crystal, symmetry, system, functional, remark, result
Ti2Ag3, P4/nmm, "(110) surface, 9.4 Å film", LDA, -, calculated E_g 0.00 eV
Cd2HgTe3, Cc, -, HSE06, -, Hg–neighbour distance averaged over the 4 closest atoms 2.843 Å
AlRu₅Ti₄, "P4/mmm, No. 123", -, PBEsol, -, N(E) within ~0.2 eV of E_F 0.278 states/eV per atom
N₄NaNbSc₂, "Fmm2, No. 42", -, r²SCAN+D3(BJ), -, V/N 11.4 Å³/atom
Al₃Co₂Cu₄Pt, "P3m1, No. 156", -, r²SCAN+rVV10, -, N(E) within ~0.4 eV of E_F 0.474 states/eV per atom; spin polarisation of the electronic states near the Fermi level -24.92 %; maximum local spin moment 1.817 μB
MgCd2Zn3Te6, Pmm2, "Cl substituting for Te (site 3 of 6), 1 in 12", HSE06, doubtful: this method may have relaxed the cell to another structure than the given one, calculated width of the largest electronic gap close to E_F 0.667 eV
C₂N₂Nb₃Ti, "R3m, No. 160", "neutral nitrogen vacancy defect (next to 3 Nb and 3 Ti), 32-site supercell", HSE06, -, N(E) within ~0.4 eV of E_F 0.266 states/eV per atom
AgSb, "P2₁/m, No. 11", -, PBEsol, -, N(E) within ~0.4 eV of E_F 0.437 states/eV per atom